## C16 NiZr₂
r2SCAN+rVV10 results
atomisation energy per atom: 5.93 eV atom⁻¹

## HfAu (P4/nmm)
r2SCAN meta-GGA results
atomisation energy per atom: 5.50 eV atom⁻¹

## RbBi2 (Fd-3m)
r2SCAN meta-GGA results
atomisation energy per atom: 2.13 eV atom⁻¹

## trinickel boride (Pnma, orthorhombic)
r2SCAN meta-GGA results
atomisation energy per atom: 5.28 eV atom⁻¹

## C15 Ir₂La
r2SCAN meta-GGA results
atomisation energy per atom: 6.84 eV atom⁻¹

## Heusler InMnNi₂
r2SCAN meta-GGA results
atomisation energy per atom: 3.93 eV atom⁻¹

## ottemannite tin sesquisulfide, cell and ions relaxed in r2SCAN+rVV10
RPA results
atomisation energy per atom: 3.50 eV atom⁻¹

## mercurous sulfate (P2/c, monoclinic)
r2SCAN+rVV10 results
atomisation energy per atom: 3.36 eV atom⁻¹

## barium zinc oxysulfide (Cmcm, orthorhombic)
r2SCAN meta-GGA results
atomisation energy per atom: 4.38 eV atom⁻¹

## Nb (Im-3m)
r2SCAN+rVV10 results
atomisation energy per atom: 6.77 eV atom⁻¹
experiment: cohesive energy = 7.71 eV per atom (heat of sublimation)

## beryllium iodide (I4₁/acd, tetragonal)
r2SCAN meta-GGA results
atomisation energy per atom: 2.77 eV atom⁻¹
experiment: BeI2 (phase not stated): cohesive energy = 165.6 kcal/mol, or 2.394 eV per atom (298 K)

## chalcopyrite copper gallium diselenide
r2SCAN meta-GGA results
atomisation energy per atom: 3.52 eV atom⁻¹
experiment: cohesive energy = 3.456 eV per atom (heat of atomization)